{"formula": "rhombohedral TiZr6C7", "sg": "R-3m, No. 166", "case": "neutral N in an interstitial position (N_i), 42-atom cell, chemical potentials of the pure elements", "xc": "GGA-PBEsol", "defect formation energy [eV]": 1.9}
{"formula": "rhombohedral V2CS", "sg": "R-3m, No. 166", "case": "neutral vacant vanadium site (Va_V), 28-atom cell, chemical potentials of the pure elements", "xc": "GGA-PBEsol", "defect formation energy [eV]": 2.6}
{"formula": "cubic Co8Mn3Si5", "sg": "Pm-3m, No. 221", "case": "neutral vacant Co site (VCo), 32-atom cell, chemical potentials of the pure elements", "xc": "PET-OMat-S (machine-learned potential)", "defect formation energy [eV]": 1.1}
{"formula": "SrPtAl2Si", "sg": "I4mm", "case": "neutral Sr interstitial, 25-atom cell, from the pure elements", "xc": "vdW-DF", "remark": "doubtful: it includes the strain energy of another functional's geometry", "defect formation energy [eV]": 6.0}
{"formula": "monoclinic Pt3IrGe4", "sg": "Pm, No. 6", "case": "neutral vacant Ir site (VIr), 32-atom cell, chemical potentials of the pure elements", "xc": "HSE", "remark": "doubtful: it includes the strain energy of another functional's geometry", "defect formation energy [eV]": 1.4}
{"formula": "La2BiO5", "sg": "C2", "case": "neutral O vacancy (site 4 of 5), 32-atom cell, from the pure elements", "xc": "HSE", "remark": "doubtful: a reported test of magnetic order or of stability may not show what is said of it", "defect formation energy [eV]": 0.7}
{"formula": "orthorhombic CuZr4C2", "sg": "Cmcm, No. 63", "case": "neutral Cu antisite on the Zr site (CuZr) (next to 3 C), 28-atom cell, chemical potentials of the pure elements", "xc": "MS1", "remark": "doubtful: it includes the strain energy of another functional's geometry", "defect formation energy [eV]": 2.9}
{"formula": "trigonal Fe2CaBa3O9", "sg": "P-3m1, No. 164", "case": "neutral Ca antisite on the Fe site (CaFe), 30-atom cell, chemical potentials of the pure elements", "xc": "r2SCAN-L", "remark": "doubtful: it includes the strain energy of another functional's geometry", "defect formation energy [eV]": 1.6}
{"formula": "tetragonal Co4FeCuSe8", "sg": "I-4m2, No. 119", "case": "neutral vacant Se site (VSe) (next to 3 Co and 1 Fe), 28-atom cell, chemical potentials of the pure elements", "xc": "GGA-PBEsol", "remark": "not the ground state", "defect formation energy [eV]": 3.0}
{"formula": "triclinic Zr4Hf3CN6", "sg": "P1, No. 1", "case": "neutral vacant Zr site (VZr) (site 2 of 4), 28-atom cell, chemical potentials of the pure elements", "xc": "GGA-PBEsol", "defect formation energy [eV]": 4.5}
{"formula": "Hf6PtBi", "sg": "Pm-3", "case": "neutral Bi-on-Hf antisite, 32-atom cell, from the pure elements", "xc": "PET-OMat-S (machine-learned potential)", "defect formation energy [eV]": 0.9}
{"formula": "RbNiInCl6", "sg": "P312", "case": "neutral Cl interstitial, 27-atom cell, from the pure elements", "xc": "HSE", "remark": "doubtful: it includes the strain energy of another functional's geometry", "defect formation energy [eV]": 1.4}